Simulation summary

Formula, Symmetry, System, Method, Result
tetragonal La6Pb3O2, I4/mmm, -, PBEsol, formation energy -1.47 eV/atom
Li2CdI4, P-42m, -, LDA, static dielectric constant 5.9
rhombohedral Ga2Al3PSb4, R3m, -, r2SCAN, formation energy -0.30 eV/atom
NaCa2CsCl6, R3, on the lattice of NaSr2CsCl6, LMBJ, computed band gap 7.08 eV
Fr5CuO2Te, P4/mmm, -2% biaxial strain in the (110) plane, PBEsol, "energy relative to the unstrained cell 3.244 meV/atom; mean in-plane stress, positive in tension -0.696 GPa"
tetragonal K2H2S, I4/mmm, -, HSE06+BSE, binding energy of the lowest direct exciton 1.243 eV; energy of the lowest bright exciton 3.514 eV; refractive index at 589 nm with excitons 2.065
hexagonal BaAgGe, P-6m2, -, PBEsol, "density of states within about 0.2 eV of the Fermi level 0.947 states/eV per atom; mean Fermi velocity 3.183 10⁵ m/s; Drude plasma energy (mean over directions) 3.889 eV; Drude plasma energy (in the basal plane) 4.477 eV; Drude plasma energy (along c) 2.299 eV; resistivity times mean free path, ρλ (mean over directions) 15.62 10⁻¹⁶ Ω m²"
cubic RbCs2As, Fm-3m, -, PBEsol, volume 39.9 Å³/atom